Calculated properties

Crystal	Case	Functional	Remark	Result
4H-SiC(0001) slab with every top-layer silicon atom terminated by one OH group	(dimethylamino)trimethylsilane adsorbed, A = 0.98 nm² per cell	transition-state theory on HSE06-D3(BJ)//r2SCAN+rVV10	not checked against measurements; on the hexagonally stacked one of this polytype's two terraces	k$_B$ T² d ln k$_{des}$/dT for molecular desorption at 250 °C 0.52 eV; base-10 logarithm of the rate constant for desorption of the intact molecule in s⁻¹ at 150 °C 11.6; base-10 logarithm of the rate constant for desorption of the intact molecule in s⁻¹ at 250 °C 12.8
unsupported (100) nanosheet comprising 6 cationic layers of t-ZrO$_2$ (P42/nmc)	bare slab, Miller indices for a 3.6 × 3.6 × 5.2 Å cell	r2SCAN+rVV10	not checked against measurements; the film left that phase as it relaxed, and what it became depends on the search; the k-mesh can miss a band edge	ionization energy averaged over both surfaces 6.04 eV; EA (average of both surfaces) 2.02 eV; theoretical energy band gap (counting any surface states) 4.0 eV